Calculated properties

We ran HSE06-D3(BJ)//r2SCAN+rVV10 on the reaction GeH4(g) → GeH3* + H* (dissociative adsorption) at the two atoms of one dimer (bare Si and bare Si) on clean Si(001)-2x1 with its in-plane lattice constant changed by +3.0% (in-plane supercell area 2.51 nm²) (remark: not checked against measurements) and found that its adsorption energy of the reactant before it reacts (negative values mean binding) is -0.57 eV and its reaction energy from separated reactants to product is -2.46 eV.
When rutile TiO2 with 2 In for Ti and 1 W for Ti in 8 formula units (lowest arrangement found, stress-free, space group Imm2, the ideal rutile cell's axes a ≤ b, single domain at 0 K and fixed strain) is calculated with LDA (remark: the same calculation in r2SCAN+rVV10 missed its lab check; the cell is polar, so this may be a frozen ferroelectric's response; undoped rutile TiO2 comes out much too soft), the mean static dielectric constant ε_0 is 89.3, the static dielectric constant along a is 100, the b-axis static dielectric constant is 100 and the static dielectric constant along c is 66.9.